Calculated properties

According to r²SCAN, LiAuO2 (Pmmm, #47) has a D_calc of 7.90 g/cm³, a decomposition energy ΔEd (compound minus competing phases) of 101 meV atom⁻¹ and a crystal binding energy relative to isolated atoms of 3.59 eV per atom.
According to GGA-PBE, YNi2Si2 (I4/mmm, #139) has a D_calc of 5.79 g/cm³, a crystal binding energy relative to isolated atoms of 5.43 eV per atom and a DOS at the Fermi level of 0.64 per eV per atom.
According to r²SCAN+rVV10, ZnCoS2 (Pna2_1, #33) has a D_calc of 4.19 g/cm³, a decomposition energy ΔEd (compound minus competing phases) of 27 meV atom⁻¹ and a crystal binding energy relative to isolated atoms of 3.91 eV per atom.
At the r²SCAN+U level, Rb2FeO3 (C2/c, #15) shows a D_calc of 4.49 g/cm³.